DFT results

| formula | symmetry | system | functional | result |
|---|---|---|---|---|
| Rb3CoS3 | #12 | - | DFT (r2SCAN) | largest atomic magnetic moment 2.57 Bohr magnetons; saturation magnetisation μ_0M_s 0.00 T; energy change from FM to the most stable non-FM ordering -12 meV per magnetic atom |
| KBa2GaSe4 | #121 | start: HSE06 | G0W0 from HSE06 | minimum direct G0W0 band gap (HSE06 starting point) 3.68 eV; difference between the lowest direct and fundamental band gaps (E_dir − E_g) from G₀W₀ on top of HSE06 0.00 eV |